r²SCAN predicts that the Mössbauer signal from 193Ir nuclei in Ir6NpU (P4/mmm) has a site-averaged isomer shift δIS (rel. to Ir metal) of 0.65 mm/s. r²SCAN gives the 193Ir Mössbauer spectrum of Ir3Zn2Ga2 (R-3m) a site-averaged isomer shift δIS (rel. to Ir metal) of -0.67 mm/s. r²SCAN predicts that the Mössbauer signal from 193Ir nuclei in Ir5Mg2B2As (P4/mbm) has a site-averaged isomer shift δIS (rel. to Ir metal) of -0.60 mm/s. r²SCAN gives the Mössbauer signal from 193Ir nuclei in ZnIr4Ca2As3 (P-4m2) a site-averaged isomer shift δIS (rel. to Ir metal) of -0.28 mm/s. r²SCAN gives the Mössbauer signal from 193Ir nuclei in PtIr3Y2Si4 (P-4m2) a site-averaged isomer shift δIS (rel. to Ir metal) of 0.80 mm/s. r²SCAN predicts that the Mössbauer signal from 193Ir nuclei in iridium(III) sulfate (Ir2(SO4)3) (R-3) has a site-averaged isomer shift δIS (rel. to Ir metal) of -2.91 mm/s. r²SCAN gives the Mössbauer signal from 193Ir nuclei in GaIr2Mg3Ca2 (Cm) a site-averaged isomer shift δIS (rel. to Ir metal) of 1.32 mm/s. r²SCAN gives the Mössbauer signal from 193Ir nuclei in PdIr4La7 (Cm) a site-averaged isomer shift δIS (rel. to Ir metal) of 3.17 mm/s. r²SCAN predicts that the Mössbauer signal from 193Ir nuclei in Ir3Fe (P4/mmm) has a site-averaged isomer shift δIS (rel. to Ir metal) of 0.23 mm/s. r²SCAN predicts that the Mössbauer signal from 193Ir nuclei in Ir5Y3B2 (P4/mbm) has a site-averaged isomer shift δIS (rel. to Ir metal) of 0.18 mm/s. r²SCAN predicts that the Mössbauer signal from 193Ir nuclei in Ir6Zr5Mg (Immm) has a site-averaged isomer shift δIS (rel. to Ir metal) of 1.13 mm/s. r²SCAN predicts that the Mössbauer signal from 193Ir nuclei in Cu2Ir7La3 (R-3m) has a site-averaged isomer shift δIS (rel. to Ir metal) of 1.04 mm/s. r²SCAN predicts that the Mössbauer signal from 193Ir nuclei in SnIrZr (P-62m) has a site-averaged isomer shift δIS (rel. to Ir metal) of 0.62 mm/s. r²SCAN gives the Mössbauer signal from 193Ir nuclei in Ir4La3Si4 (Immm) a site-averaged isomer shift δIS (rel. to Ir metal) of 0.66 mm/s. r²SCAN predicts that the 193Ir Mössbauer spectrum of CaIr2Si2 (P4/nmm) has a site-averaged isomer shift δIS (rel. to Ir metal) of 0.80 mm/s. r²SCAN gives the Mössbauer signal from 193Ir nuclei in Ir2Zr3Hf (Pmc21) a site-averaged isomer shift δIS (rel. to Ir metal) of 2.41 mm/s. r²SCAN predicts that the 193Ir Mössbauer spectrum of Ti6MnIr5 (Cmmm) has a site-averaged isomer shift δIS (rel. to Ir metal) of 1.50 mm/s. r²SCAN predicts that the Mössbauer signal from 193Ir nuclei in GaIr5Sc2Si2 (P4/mbm) has a site-averaged isomer shift δIS (rel. to Ir metal) of -0.09 mm/s. r²SCAN predicts that the Mössbauer signal from 193Ir nuclei in iridium (Ir) (R-3m) has a site-averaged isomer shift δIS (rel. to Ir metal) of -0.03 mm/s. r²SCAN predicts that the 193Ir Mössbauer spectrum of Ba4Ir3NbO12 (R-3m) has a site-averaged isomer shift δIS (rel. to Ir metal) of -1.22 mm/s. r²SCAN gives the Mössbauer signal from 193Ir nuclei in Ir5CoV6 (C2/m) a site-averaged isomer shift δIS (rel. to Ir metal) of 1.42 mm/s. r²SCAN predicts that the Mössbauer signal from 193Ir nuclei in Ir5Ti2MgB2 (P4/mbm) has a site-averaged isomer shift δIS (rel. to Ir metal) of 0.05 mm/s. r²SCAN predicts that the Mössbauer signal from 193Ir nuclei in AlIr5Nb4 (P4/mmm) has a site-averaged isomer shift δIS (rel. to Ir metal) of 0.86 mm/s. r²SCAN predicts that the Mössbauer signal from 193Ir nuclei in InIr2B (Imm2) has a site-averaged isomer shift δIS (rel. to Ir metal) of -0.68 mm/s.